Calculated properties

compound	space group	system	measured	theory	remark	result
Ba₃Hf₂O₇	I4/mmm	+1.5% biaxial strain in the (100) plane, other dimensions held	-	evGW0@r2SCAN	-	calculated minimum direct energy gap 5.200 eV
EuLa2O4I	P4/mmm	-	-	r2SCAN	-	bulk modulus K 59 GPa
LaSr₄	R3̄m	-	-	r2SCAN+SOC	-	volume 50 Å³ per atom
Sr₄AsBiO	I4mm	-	-	SevenNet-l3i5 (machine-learned potential)	-	volume 31 Å³ per atom
Ti₂AlN	P6₃/mmc	+2% uniaxial strain along [1-100]	unstrained Ti2AlN (MAX phase, P63/mmc): band gap = 0 eV (a metal, no gap)	HISS	-	calculated band gap 0.0 eV
Cu3Au-type Ni₃Sn	-	-	-	OFR2	-	near-Fermi-level density of states (DOS, window half-width ≈ 0.2 eV) 0.682 states/eV per atom; Fermi velocity averaged over the Fermi surface 1.474 10⁵ m/s
Hf₃NbCN₃	Immm	-	-	PET-MAD-S 1.6 (machine-learned potential)	without LO-TO splitting	maximum zone-center phonon frequency (no LO-TO splitting) 618 1/cm
Zr₂MoPd	P4/mmm	-	-	r2SCAN	-	near-Fermi-level density of states (DOS, window half-width ≈ 0.2 eV) 0.612 states/eV per atom; Fermi velocity averaged over the Fermi surface 4.007 10⁵ m/s; orientationally averaged unscreened plasma frequency 4.299 eV; intraband plasma frequency ωp (E ∥ ab) 4.366 eV; intraband plasma frequency ωp (E ∥ c) 4.164 eV; product of resistivity and electron mean free path, averaged over directions 13.54 10⁻¹⁶ Ω m²
Zr₂Pt₂GeSi	R3m	-	-	PBEsol	-	θD from elastic constants 324.7 K
In2Ga3AlAs6	Pmm2	-	-	optB88-vdW	doubtful: it includes the strain energy of another functional's geometry	formation enthalpy -0.3 eV atom⁻¹
Y₂SeO₅	Aem2	-	-	HSE06+D3(BJ)	-	volume 14 Å³ per atom
YCoRuP₂	F222	-	-	r2SCAN	-	calculated density 7.113 g/cc; average nearest-neighbor distance 2.434 Å; average distance between Co and its 4 nearest neighbours 2.298 Å; average distance between Ru and its 4 nearest neighbours 2.298 Å
Ga₂Al₂PAs₃	Cm	-	-	PBEsol	-	volume 22 Å³ per atom
In₃AlN₂SbP	Cm	-	-	r2SCAN	-	bulk modulus K 83 GPa
Ba₃Ti₂O₇	Fmm2	-0.75% uniaxial strain along [010]	-	PBEsol+U	-	calculated minimum direct energy gap 3.023 eV
MAX-phase Ti₂GaN	-	-	-	r2SCAN+SOC	-	near-Fermi-level density of states (DOS, window half-width ≈ 0.2 eV) 0.400 states/eV per atom
half-Heusler ScPtSb	F4̄3m	-	-	PET-OMAD-S (machine-learned potential)	-	bulk modulus K 110 GPa
Sn₃Si₂C₃	Fmm2	-	-	PBEsol	-	lowest q = 0 optical phonon frequency ν_opt (minus sign if imaginary) 18.09 1/cm
Sr₃VPO₈	R3m	at 10 GPa	-	HSE06	-	calculated band gap 5.8 eV
MgCd₂BeSe₄	Pm	-	-	PBEsol	-	volume 25 Å³ per atom
Cd₂Hg₃STe₄	Cm	-	-	PBEsol	without LO-TO splitting	maximum zone-center phonon frequency (no LO-TO splitting) 256 1/cm
Sr₂MgZn	P4/mmm	-	-	PET-OMat-S (machine-learned potential)	-	elastic stiffness c44 18.71 GPa; ν_VRH 0.242; polycrystalline longitudinal sound velocity 3.480 km/s; transverse wave speed cT in a polycrystalline solid 2.030 km/s; θD from elastic constants 208.7 K
AgAcPH	P4/nmm	+2.4% shear strain between [100] and [001]	-	HSE06	-	calculated band gap 0.5 eV
Al₂B	P3̄m1	-	-	r2SCAN	-	ρλ along the c-axis 8.105 10⁻¹⁶ Ω m²